Simulation summary

Crystal  Symmetry  System  Method  Result
Pr3TlN  Pm-3m  (211) surface  r2SCAN meta-GGA  γ_surf 1.14 J m⁻²
Nb5Si3B  P6_3/mcm  -  DFT (PBEsol)  magnetic moment per atom 0.00 Bohr magnetons per atom
Ni3Fe13(001) slab  Amm2  -  r2SCAN meta-GGA  O adsorption energy (r2SCAN) -1.215 eV
InGeSe  R-3m  neutral Se monovacancy (V_Se)  r2SCAN meta-GGA  net magnetic moment of the vacancy supercell relative to the pristine supercell 0.00 μ_B
ordered Mg0.8Cd0.2Ag  P4/mmm  -  r2SCAN meta-GGA  incompressibility 74 GPa
Au8Ag  I4/mmm  -  r2SCAN meta-GGA  crystallographic density Dx 17.76 g cm⁻³; energy relative to the most stable decomposition products -2 meV atom⁻¹; atomization energy per atom 3.36 eV/atom; density of states at the Fermi level 0.26 per eV per atom
Ga3AsS3  Cm  -  HSE06 hybrid DFT  calculated band-gap energy 1.86 eV
AlCd2AgTe4  I-42m  temperature: 300, carriers: electrons, doping: 19  r2SCAN meta-GGA  longitudinal modulus M passed to AMSET 64 GPa